Calculated properties

Crystal, Space group, Case, Functional, Remark, Result
amorphous Al2O3 with 7.2 OH groups/nm², -, "N atom (bonded to 2 C and Si) of intact adsorbed SiH2(NEt2)2, θ = 0.45 nm⁻²", r2SCAN ΔSCF on r2SCAN+rVV10 geometries, "not checked against measurements; one small patch, and a learned potential made the glass; the surface is metastable, as it has a lower form", core-level N 1s binding-energy shift (relative to N bonded to 2 C and Si in gaseous SiH2(NEt2)2) 0.21 eV; initial-state part of the N 1s shift (relative to N bonded to 2 C and Si in gaseous SiH2(NEt2)2) 0.88 eV; final-state (screening) part of the N 1s shift (relative to N bonded to 2 C and Si in gaseous SiH2(NEt2)2) -0.67 eV
Ni at the Σ9 symmetric tilt GB in fcc Rh with boundary plane (221) and tilt axis [1-10], -, "solute in place of Rh, solute density per area 4.62 nm⁻²", LDA + Landauer transport, the same calculation in r2SCAN missed its lab check on pure metals' clean boundaries; what a magnetic solute adds depends strongly on the functional; the functionals differ on the solute's moment; may not be converged; its magnetic state is unsure, specific resistance added to the clean boundary's 0.058 fΩ m²; specific resistance 0.464 fΩ m²; mean electron reflection probability 51.1 %; Landauer conductance per area 1.100 ×10¹⁵ S/m²
Si3Ge (P-4m2) with V on 6.25% of the Ge sites (7.5×10²⁰ cm⁻³), -, "ordered alloy, periodic array of neutral dopants, at the undoped r2SCAN lattice, no spin-orbit coupling", DFT (r2SCAN), not checked against measurements, shift of the valence band edge on doping (aligned at the host's cores) -0.180 eV; spectral weight kept by the valence band edge 78 %; share of the valence band edge on V 14 %; spin splitting of the valence band edge (minority minus majority) 0.109 eV
bare wurtzite ZnO(10-10), -, "ordered monolayer of the carboxylic acid C7HF5O2 (R-COOH → RCOO* + H*, R = pentafluorophenyl, H* on a surface anion), 2.39 molecules per nm², 2 per cell", rev-vdW-DF2, this kind of calculation missed its lab check; such tilts were far too large, mean tilt of the tails from the surface normal 61 degrees
"initially bare diamond(100), with symmetric dimers (2×1), after adsorbing 7.9 HF per nm²", -, 1.01 nm² cell, r2SCAN+rVV10, r2SCAN+rVV10's magnetism here may be an artefact; this method missed its lab check on level shifts, shift of the vacuum level from the unmodified surface (against the potential deep in the slab) -0.28 eV
OsAl, Pm-3m, Li on Os's site, optB86b-vdW on r2SCAN geometries, not checked against measurements, solution energy (against bulk Li and bulk Os) 0.34 eV
amorphous In-Ga-Zn oxide (In:Ga:Zn = 4:1:1), -, "O atom (bonded to 1 In, 1 Ga and 1 Zn at 1.82 to 2.08 Å), defect-free, quenched sample 5", r2SCAN with semicore states, such values missed their lab check; a learned potential made the glass, quadrupole coupling C_Q of ¹⁷O 4.26 MHz
cubic Y2O3, Ia-3, "N on O's site next to N on O's site, charge +3, spin 1/2, about C1 symmetry, nucleus: N with 1 N at 1.18 Å and 3 Y at 2.42 to 2.78 Å, part of the defect, 1.18 Å from the atom with the most spin", hybrid DFT (HSE06), -, isotropic ¹⁴N hyperfine coupling a 7.81 MHz; axial ¹⁴N hyperfine coupling b (A∥ = a + 2b) 23.6 MHz; quadrupole coupling eQVzz/h of ¹⁴N 5.13 MHz; field-gradient asymmetry η 0.08; net spin on the atom (in its Voronoi cell) 0.429 electrons; net s spin on the atom (in its PAW sphere) 0.007 electrons
"aqueous conversion of [Cd(C6H5O2)(H2O)4]⁺ (octahedral, singlet, ligand bound by 1 phenolic O and 1 phenolic OH, protonated at coordinated phenolic O) to [Cd(C6H5O2)(H2O)5]⁺ (octahedral, singlet, ligand bound by 1 phenolic O, protonated at phenolic O)", -, "balanced by liquid water; ligand, in any protonation state: catecholate", ωB97M-V/SMD//B3LYP-D4 with 12 explicit outer waters and a learned potential's vibrations, not checked against measurements; unsure by about 10 kJ/mol, standard Gibbs energy change at 25 °C 10.0 kJ/mol
clean rutile SnO2(110) surface, -, "ligand transfer O* + CF4 → O-CF3* + F*, which hands F to a top Sn atom (originally bonded to 5 O), 1.29 nm² surface cell", r2SCAN+rVV10, not checked against measurements; sensitive to the slab's thickness, adsorption energy before reaction (negative if bound) -0.47 eV; reaction energy (from the separated reactants to the product) -2.07 eV
pristine GaN(10-10), -, "ordered monolayer of the carboxylic acid C11H5F17O2 (R-COOH → RCOO* + H*, R = 1H,1H,2H,2H-perfluorodecyl, H* on a surface anion), 1-molecule cell, 2.03 molecules/nm²", rev-vdW-DF2, this kind of calculation missed its lab check; such changes were mostly too negative, "change in work function on coating (the step in the vacuum level, with no band bending) -0.42 eV"
antiferrodistortive STO, -, "rhenium at the titanium position, μ_tot(q = +3) = 0 μB, μ_tot(q = +2) = 1 μB", DD-r2SCAN, depends on the cell's size; may include a distortion of the host itself; such values missed their lab check, emission width at 0 K (hole capture at charge +2) 0.56 eV
Sn 4-atom cluster on dimerized Si(100)-(2×1) carrying a single H on every dimer atom, -, "most stable cluster geometry obtained, surface reaction not included", DFT (PBEsol), the same calculation in r2SCAN+rVV10 missed its lab check; rests on an intact structure that is metastable against reacting with the surface, energy to split into adsorbed clusters of 2 and 2 atoms 1.78 eV
HCOOH* + I* → HCOO* + HI* on Mo(110) (5.3 I/nm² precoverage), -, surface cell area 1.12 nm², RPBE//rev-vdW-DF2, "not checked against measurements; the layer rearranges into a higher form than its reference, and a lower one may exist", reaction energy (each species adsorbed separately) 0.39 eV
regular silicon–nitrogen bond near the interface of Si3N4 on the polar faces of Al0.25Ga0.75N, -, "1.1 Å into the amorphous Si3N4 from interface 2, the N face, (000-1), of Al0.25Ga0.75N against Si3N4, total charge 0, reaction: Si-N + HF → Si-F + H-N", DFT (r2SCAN), one path at one site in one model; the bonds that change differ from those named; may include a change elsewhere in the stack; not checked against measurements, forward barrier 3.13 eV; reverse barrier 3.48 eV; reaction energy (final less initial state) -0.35 eV
P42/nmc tetragonal HfO2 containing 6.25% calcium and 12.5% niobium on the metal sites, -, "fully relaxed, single Hf26Nb4Ca2O64 SQS", DFT (r2SCAN), "not checked against measurements; the tetragonal cell is distorted, and is tetragonal only on average", shortest edge of the pseudocubic cell 5.067 Å; middle edge of the pseudocubic cell 5.082 Å; longest edge of the pseudocubic cell 5.311 Å
reaction Al(N(CH3)2)2(acac)* → Al(N(CH3)2)(acac)* + N(CH3)2* on Al-terminated Ni2Al3(10-11), -, acac: acetylacetonate, RPBE//rev-vdW-DF2, -, activation barrier from the adsorbed reactant 0.40 eV; energy of the transition state relative to the gas-phase reactant -0.81 eV
zinc blende AlN with Ca on 25% of the cation sites and Ge on 25% of the cation sites, -, "stress-free, one quasi-random Al24Ca12Ge12N48 cell", DFT-LDA, not checked against measurements, lattice constant a 4.559 Å
gaseous NbH(CH3)Cp(CO)3, -, -, ωB97X-D3(BJ), -, dipole moment 3.15 D
amorphous gallium zinc oxide with an atomic Ga:Zn ratio of 5:1, -, "Ga atom (bonded to 5 O; 3.07 Å from the defect) at interstitial H (charge +1; as a hydroxyl; nearest metals Ga at 2.4 Å, Ga at 2.4 Å, Ga at 2.8 Å, Ga at 3.0 Å and Ga at 3.1 Å)", HSE06 on r2SCAN geometries, such values missed their lab check; a learned potential made the glass, quadrupole coupling C_Q of ⁷¹Ga 9.0 MHz
hydrogen-terminated germanium (111) with one Ge-H bond per top-layer atom, -, "etch step (*Ge)GeCl3 + HF(g) → *GeH + GeCl3F(g) (HF breaking the last Ge-Ge back bond), 1.25 nm² surface cell", r2SCAN+rVV10, "its k-points omit Γ, so the gap may be too wide", "highest occupied level of the slab (before the step, relative to vacuum) -5.34 eV; lowest unoccupied level of the slab (before the step, relative to vacuum) -3.85 eV; highest occupied level of the slab (after the step, with any gaseous product gone, relative to vacuum) -4.69 eV"
bare hexagonal La2O3(0001), -, "surface O atom (bonded to 4 La; 0.8 Å below the adsorbate-free surface's top heavy atom) beside reacted HCOOH (split into CHO2 (on La) and H (on O)), coverage 0.83 per nm²", HSE06 ΔSCF on r2SCAN+rVV10 geometries, "its lab check passed, but had no case like this; other products may be lower; a little less sure, as it converged slowly", "core-level O 1s binding energy (from the vacuum level of the adsorbate-free surface, calibrated to one measured line) 532.99 eV"
"aqueous conversion of [VO(C6H6O7)(OH)(H2O)] (distorted octahedral, singlet, ligand bound by 1 alcohol O and 2 carboxyl O, protonated at carboxyl O ×2) to [VO(C6H7O7)(OH)2] (octahedral, singlet, ligand bound by 1 alcohol OH and 2 carboxyl O, protonated at carboxyl O ×2 and coordinated alcohol O)", -, "balanced by liquid water; ligand, in any protonation state: citrate", PBE0-D3(BJ)/SMD//B3LYP-D4 with no outer waters, not checked against measurements, standard Gibbs energy change at 25 °C 10.0 kJ/mol
amorphous InGaZnO4 with 6.9 OH/nm², -, "band of the bend of OH bonded to Ga (the higher in wavenumber of 2 such; one mode per cell) at the reacting site after the step O-GaMe2* + H2O → O-GaMe(OH)* + CH4 (earlier: GaMe3 binds at O-H and loses Me as CH4), cell area 1.2 nm²", rev-vdW-DF2, "such values missed their lab check in r2SCAN+rVV10; one small patch, and a learned potential made the glass; the product may have lower forms", harmonic wavenumber 919 cm-1